Simulation summary

When the etch step (*O)SnF3 + HF(g) + H2O(g) → *OH + H2O(g) + SnF4(g) (HF breaking the last Sn-O back bond, with H2O as the proton's relay; once the site has reacted with 2 HF; Sn in place of the reacting Si atom; the site also has a dative bond to *OH) on α-cristobalite SiO2 cut along the (101) plane and hydroxylated to 4.9 Q³ Si–OH groups per nm² (1.63 nm² surface cell) is calculated with HSE06-D3(BJ)//r²SCAN+rVV10 with a ωB97M-V cluster correction (remark: not checked against measurements; a better way to the gas may need less; other bonds change too), the product desorption energy (total for both gas molecules) is 2.18 eV.

When the etch step *Al + *NH2 + HF(g) + HF(g) → *Al-F + HF(g) + NH3(g) (HF turning NH2 into NH3, with a second HF as the proton's relay) on AlN(0001), with NH2 on three in four of the top Al atoms and NH3 on the rest (1.00 nm² cell) is calculated with HSE06-D3(BJ)//r²SCAN+rVV10 (remark: not checked against measurements; includes a rearrangement after desorption; the polar slab has an unscreened field), the product desorption energy (total for both gas molecules) is -1.16 eV.